Zr4O2SbS [P-6m2, hexagonal] by SevenNet-l3i5 (machine-learned potential) (remark: doubtful: it relaxed to a cell whose proportions differ from the given one's by over 8%) → Voigt–Reuss–Hill shear modulus 42.08 GPa, VRH Young's modulus 116.4 GPa, C11 213.0 GPa, C12 113.6 GPa, C13 162.9 GPa, C33 215.7 GPa
Sc3ZnAsTe4 [P1, triclinic] by AK13 (remark: doubtful) → reciprocal of the direction-averaged inverse hole effective mass 3.756 m_0
ordered PbZnS1.5Se0.5 [R3m, rhombohedral] by PBEsol+D3 (remark: doubtful: it includes the strain energy of another functional's geometry) → formation enthalpy -0.6 eV atom⁻¹
CsRbK2Pt2Te4 [C2], +1% biaxial strain in the (010) plane by hybrid DFT (HSE06) → calculated direct gap Eg,dir 2.006 eV, strain energy Es 1.470 meV per atom, average in-plane stress (σxx + σyy)/2 (tensile > 0) 0.657 GPa
PbCdCu2S3Te [Cm, monoclinic] by PET-OMat-S (machine-learned potential) (remark: without LO-TO splitting) → highest-frequency Γ mode without LO–TO splitting 263 cm⁻¹
Hf4BaO9 [Pmmn, orthorhombic] by CHGNet 0.3.0 (machine-learned potential) → cell volume per atom 15 Å^3/atom
In2Au6Ge [C2/m, monoclinic], on the lattice of Au6In2Ag by hybrid DFT (HSE06) → calculated electronic band gap 0.0 eV
Co6BGa2 [P-62m, hexagonal], spins ferromagnetic by AM05 → density of electronic states g(E) within roughly 0.2 eV on either side of the Fermi level 1.332 states/eV per atom, electron spin polarization in an energy window around EF -59.30 %, max. atomic spin moment ms 1.067 Bohr magnetons
Mo4IrRhCu2 [P4/mmm], -4.5% biaxial strain in the (001) plane by hybrid DFT (HSE06) → cell volume per atom 13 Å^3/atom
InHfS2 [R-3m, rhombohedral] by r²SCAN+rVV10 → cell volume per atom 24 Å^3/atom
La6Zn4CdSi [Cmmm] by DFT (r2SCAN) → ΘD (elastic) 221.4 K
CoY3C4 [C2/m, monoclinic], on the lattice of Ca3CoC4 by DFT (r2SCAN) → mean nearest-neighbour distance 1.817 Å, average Y-site bond length (first coordination sphere) 2.819 Å
InAl2Co5 [Cmmm, orthorhombic] by PET-OMat-S (machine-learned potential) (remark: without LO-TO splitting) → highest-frequency Γ mode without LO–TO splitting 324 cm⁻¹
Sn3Br2I4 [P-3m1, trigonal], at 4 GPa by hybrid DFT (HSE06) → calculated electronic band gap 1.9 eV
NbO-type molybdenum mononitride by MS2 → density of electronic states g(E) within roughly 0.2 eV on either side of the Fermi level 0.376 states/eV per atom, relative total energy (P63/mmc phase taken as zero) 76.02 meV per atom
Pb2Cd2SnSe5 [R3m] by DFT (PBEsol) → calculated direct gap Eg,dir 0.340 eV